Simulation summary

Calculations on S on O's site in ZnInGaO4 (R3m) (ordered model, (1 Ga + 3 Zn)-coordinated O site, neutral, averaged over directions) with r2SCAN + T-matrix and Boltzmann transport (remark: this method missed its lab check; the real, disordered material conducts heat much less well) yield a threshold defect concentration (lowering the lattice thermal conductivity at 300 K by 10%) of 7.3e+19 cm⁻³. Calculations on Au replacing Si (Au_Si) in 4H-SiC (4H structure, defect on Si_h with net charge -1 and 2 unpaired electrons, carrier scattering not included, mean over crystal directions) with HSE06 (partly with r2SCAN force constants) + T-matrix and Boltzmann transport (remark: the same calculation in r2SCAN missed its lab check on dopants that give free carriers; the defect's scattering is probably a little low; leaves out scattering by the defect's spin or reorientation; from a small supercell, whose images affect the defect strongly; the force constants are rough) yield a threshold defect concentration (lowering the lattice thermal conductivity at 300 K by 10%) of 8.5e+17 cm⁻³ and a threshold defect concentration (lowering the lattice thermal conductivity at 300 K by 50%) of 1.7e+19 cm⁻³.